{"compound": "AlBNSb", "space_group": "R3m, rhombohedral", "method": "DFT-LDA", "elastic constant C13 [GPa]": 57.68, "elastic constant C33 [GPa]": 272.0, "elastic constant C44 [GPa]": 36.71, "Poisson's ratio (Hill average)": 0.287, "longitudinal speed of sound in a polycrystal [km/s]": 6.285, "transverse speed of sound in a polycrystal [km/s]": 3.437}
{"compound": "PdTe2 (palladium ditelluride)", "space_group": "P-3m1, trigonal", "method": "DFT (PBEsol)", "elastic constant C13 [GPa]": 48.35, "elastic constant C33 [GPa]": 82.90, "elastic constant C44 [GPa]": 32.57, "Poisson's ratio (Hill average)": 0.306, "longitudinal speed of sound in a polycrystal [km/s]": 3.634, "transverse speed of sound in a polycrystal [km/s]": 1.920}
{"compound": "YAlN2", "space_group": "P3m1, trigonal", "method": "DFT (PBEsol)", "elastic constant C13 [GPa]": 113.8, "elastic constant C33 [GPa]": 203.5, "elastic constant C44 [GPa]": 35.09, "Poisson's ratio (Hill average)": 0.361, "longitudinal speed of sound in a polycrystal [km/s]": 6.773, "transverse speed of sound in a polycrystal [km/s]": 3.159}
{"compound": "L10 PtZn", "method": "DFT (PBEsol)", "elastic constant C13 [GPa]": 174.7, "elastic constant C33 [GPa]": 241.3, "elastic constant C44 [GPa]": 91.02, "Poisson's ratio (Hill average)": 0.338, "longitudinal speed of sound in a polycrystal [km/s]": 4.428, "transverse speed of sound in a polycrystal [km/s]": 2.190}
{"compound": "TaMoC2", "space_group": "P-6m2, hexagonal", "method": "r2SCAN meta-GGA", "elastic constant C13 [GPa]": 150.6, "elastic constant C33 [GPa]": 834.2, "elastic constant C44 [GPa]": 159.9, "Drude plasma energy (mean over directions) [eV]": 4.515, "Drude plasma energy (in the basal plane) [eV]": 5.195, "Drude plasma energy (along c) [eV]": 2.679}
{"compound": "ZrNbSi", "space_group": "P3m1, trigonal", "method": "DFT (PBEsol)", "elastic constant C13 [GPa]": 103.7, "elastic constant C33 [GPa]": 220.7, "elastic constant C44 [GPa]": 60.57, "Drude plasma energy (mean over directions) [eV]": 4.442, "Drude plasma energy (in the basal plane) [eV]": 4.841, "Drude plasma energy (along c) [eV]": 3.509}
{"compound": "TiTaSi2", "space_group": "P4/mmm, tetragonal", "method": "DFT (PBEsol)", "elastic constant C13 [GPa]": 44.50, "elastic constant C33 [GPa]": 359.0, "elastic constant C44 [GPa]": 17.25, "Drude plasma energy (mean over directions) [eV]": 4.424, "Drude plasma energy (in the basal plane) [eV]": 4.350, "Drude plasma energy (along c) [eV]": 4.570}
{"compound": "AgBiS2 (silver bismuth sulphide)", "space_group": "R-3m, rhombohedral", "method": "DFT (PBEsol)", "elastic constant C13 [GPa]": 61.22, "elastic constant C33 [GPa]": 87.58, "elastic constant C44 [GPa]": 17.38, "Poisson's ratio (Hill average)": 0.375, "longitudinal speed of sound in a polycrystal [km/s]": 3.734, "transverse speed of sound in a polycrystal [km/s]": 1.670, "experiment": "AgBiS2 (cation-disordered rock salt cubic, Fm-3m): longitudinal speed of sound = 3047 m/s, transverse speed of sound = 1476 m/s, or 1.476 km/s"}
{"compound": "ordered In0.5Al0.5P", "space_group": "P3m1, trigonal", "method": "DFT (PBEsol)", "elastic constant C13 [GPa]": 40.67, "elastic constant C33 [GPa]": 153.0, "elastic constant C44 [GPa]": 30.14, "Poisson's ratio (Hill average)": 0.289, "Vickers hardness (empirical estimate) [GPa]": 5.589, "longitudinal speed of sound in a polycrystal [km/s]": 5.803}
{"compound": "CuAu-ordered Ga0.5Al0.5N", "system": "+1.6% biaxial strain in the (001) plane", "method": "DFT (PBEsol)", "elastic constant C13 [GPa]": 146.5, "elastic constant C33 [GPa]": 243.0, "elastic constant C44 [GPa]": 161.9, "energy relative to the unstrained cell [meV/atom]": 4.349, "mean in-plane stress, positive in tension [GPa]": 3.969, "Poisson's ratio (Hill average)": 0.250}
{"compound": "BaAlSi", "space_group": "P-6m2, hexagonal", "system": "on the lattice of BaAlGe", "method": "r2SCAN meta-GGA", "elastic constant C13 [GPa]": 19.48, "elastic constant C33 [GPa]": 75.91, "elastic constant C44 [GPa]": 36.17, "Drude plasma energy (mean over directions) [eV]": 3.352, "Drude plasma energy (in the basal plane) [eV]": 3.771, "Drude plasma energy (along c) [eV]": 2.296}
{"compound": "ordered Ga0.5In0.5N", "space_group": "I-42d, tetragonal", "method": "DFT (PBEsol)", "elastic constant C13 [GPa]": 131.0, "elastic constant C33 [GPa]": 206.4, "elastic constant C44 [GPa]": 112.0, "Poisson's ratio (Hill average)": 0.295, "Vickers hardness (empirical estimate) [GPa]": 11.39, "longitudinal speed of sound in a polycrystal [km/s]": 6.248}
{"compound": "TiAgAl2", "space_group": "P-6m2, hexagonal", "method": "r2SCAN meta-GGA", "elastic constant C13 [GPa]": 68.18, "elastic constant C33 [GPa]": 231.9, "elastic constant C44 [GPa]": 71.77, "Poisson's ratio (Hill average)": 0.256, "longitudinal speed of sound in a polycrystal [km/s]": 6.170, "transverse speed of sound in a polycrystal [km/s]": 3.535}
{"compound": "AlRu", "space_group": "P63/mmc, hexagonal", "method": "DFT (PBEsol)", "elastic constant C13 [GPa]": 157.8, "elastic constant C33 [GPa]": 365.3, "elastic constant C44 [GPa]": 122.6, "Drude plasma energy (mean over directions) [eV]": 7.271, "Drude plasma energy (in the basal plane) [eV]": 5.071, "Drude plasma energy (along c) [eV]": 10.35}
{"compound": "In2AlN3", "space_group": "P-3m1, trigonal", "system": "-1.2% uniaxial strain along [0001]", "method": "DFT (PBEsol)", "elastic constant C13 [GPa]": 107.6, "elastic constant C33 [GPa]": 427.0, "elastic constant C44 [GPa]": 118.7, "energy relative to the unstrained cell [meV/atom]": 1.964, "uniaxial stress, positive in tension [GPa]": -4.625, "Poisson's ratio (Hill average)": 0.257}
{"compound": "TiTaN2", "space_group": "P-6m2, hexagonal", "method": "r2SCAN meta-GGA", "elastic constant C13 [GPa]": 150.4, "elastic constant C33 [GPa]": 665.2, "elastic constant C44 [GPa]": 123.3, "Drude plasma energy (mean over directions) [eV]": 4.344, "Drude plasma energy (in the basal plane) [eV]": 3.403, "Drude plasma energy (along c) [eV]": 5.783}